When the Mn_Si defect in 3C-SiC (defect charge +1, spin magnetic moment 2 μB) is calculated with DFT (PBEsol) (remark: from a small supercell, whose images affect the defect strongly), the isotropic on-site force constant of Mn is 22.2 eV/Å². When the Mn_i defect in AlN (defect charge of +1) is calculated with hybrid DFT (HSE06), the minimum principal value of the onsite force-constant tensor Φii of the manganese atom is 19.4 eV/Å², the on-site force constant of Mn along the intermediate principal axis is 32.3 eV/Å² and the on-site spring constant k_max of manganese in the direction of greatest stiffness is 32.3 eV/Å². When a substitutional Mn atom in C (Fd3̄m) (defect charge +1, spin magnetic moment 2 μB) is calculated with DFT (r2SCAN), the isotropic on-site force constant of Mn is 36.9 eV/Å². When the Mn_Ga defect in GaN (neutral defect with 4 unpaired electrons) is calculated with DFT (r2SCAN), the minimum principal value of the onsite force-constant tensor Φii of the manganese atom is 9.6 eV/Å², the on-site force constant of Mn along the intermediate principal axis is 15.7 eV/Å² and the on-site spring constant k_max of manganese in the direction of greatest stiffness is 16.7 eV/Å².